| Crystal | Symmetry | System | Method | Remark | ¹⁸³W isotropic hyperfine coupling constant [MHz] |
|---|---|---|---|---|---|
| HfO2 | Pca2_1, No. 29 | substitutional tungsten impurity at the hafnium site (WHf), charge -3, spin 1/2, about C1 symmetry, nucleus: W with 5 O at 2.03 to 2.32 Å and 1 Hf at 2.92 Å, part of the defect and with the most spin | PBEsol on HSE06 geometries | transition-metal guests' couplings missed their lab check; much of the isotropic part may be the PAW potential's error; the PAW potential made test molecules' isotropic parts too large; the electron may be partly the host's own; the orbital term is left out, and may be large; the isotropic part lacks core polarization | -12.7 |
| ZnGaInO4 | P2/m, No. 10 | tungsten–magnesium defect pair (WIn–MgZn), Ga and Zn ordered in rows, charge +2, spin 1/2, on the In site with 6 O at a mean 2.19 Å, about C1 symmetry, nucleus: W with 6 O at 1.92 to 2.04 Å, part of the defect and with the most spin | hybrid DFT (HSE06) | transition-metal guests' couplings missed their lab check; sensitive to the k-mesh; much of the isotropic part may be the PAW potential's error; the PAW potential made test molecules' isotropic parts too large; the orbital term is left out, and may be large; the isotropic part lacks core polarization; in a test radical the isotropic part was over 25% off the all-electron value | -94.7 |